In4PAsSb2 (space group I-42m); r²SCANh; calculated smallest direct gap: 0.460 eV
beta-V2O5 (space group P21/m), +1% uniaxial strain along [010]; rev-vdW-DF2; hole mass (harmonic mean over directions): 2.471 m_e; energy relative to the unstrained cell: 0.787 meV/atom; uniaxial stress, positive in tension: 2.215 GPa
NbTa2Fe3 (space group P4/mmm); LDA; density of states within about 0.2 eV of the Fermi level: 0.891 states/eV per atom; spin polarisation near the Fermi level: 62.36 %; largest spin moment on one atom: 1.060 μB
C8H10ClN3O (space group P-1); r²SCAN+D3(BJ) (remark: without LO-TO splitting); highest zone-center phonon frequency: 3598 cm-1
Cs2NpI6 (space group Fm-3m); MS-PBEl; volume: 54.8 Å³/atom
Sr2ZrIrO6 (space group C2/m), at 4 GPa; r2SCAN; lattice constant a: 9.774 Å; lattice constant b: 5.630 Å; lattice constant c: 5.709 Å; density: 7.207 g/cm³; mean distance to the nearest neighbour: 2.100 Å; shortest distance from O to its first shell of neighbours: 1.979 Å
IrS2 (iridium disulfide) (space group Pa-3); PET-MAD-S 1.6 (machine-learned potential); bulk modulus: 145 GPa
Nb3VPt8 (space group Immm); TM; density of states within about 0.4 eV of the Fermi level: 0.547 states/eV per atom
Au2AgSb (space group P4/mmm), at the lattice parameters of Pd2AgSb; r2SCAN; density of states within about 0.2 eV of the Fermi level: 0.274 states/eV per atom; mean Fermi velocity: 10.47 10⁵ m/s; elastic constant C11: 260.3 GPa; elastic constant C12: 127.3 GPa; elastic constant C13: 208.5 GPa; elastic constant C33: 198.7 GPa
C6H7NO3 (space group P21/m), P = 6 GPa; r²SCAN+D3(BJ) (remark: doubtful: two programs disagree under rVV10); mean electron effective mass: 2.56 m_e
C6Cl8O4 (space group P-1), P = 3 GPa; HSE06+D3; calculated smallest direct gap: 3.437 eV
Pd6S (space group R-3m); r2SCAN; reflectance at 589 nm: 62.70 %; refractive index at 589 nm: 2.445; extinction coefficient at 589 nm: 3.788; refractive index at 193 nm: 1.379; extinction coefficient at 193 nm: 1.744